CaRh2 (Fd-3m) | r2SCAN | mass density: 7.74 g/cc | cohesion energy: 4.76 eV/atom | total density of states (TDOS) at EF: 1.13 per eV per atom
Heusler GdPd2Bi | r2SCAN | mass density: 11.58 g/cc | energy relative to competing phases: 110 meV atom⁻¹ | cohesion energy: 4.36 eV/atom | total density of states (TDOS) at EF: 0.27 per eV per atom
AgMnF4 (P21/c) | PBE | mass density: 4.50 g/cc | energy relative to competing phases: -1 meV atom⁻¹ | cohesion energy: 3.82 eV/atom
LaPtI (Pnma) | PBE | mass density: 8.62 g/cc | energy relative to competing phases: 208 meV atom⁻¹ | cohesion energy: 4.79 eV/atom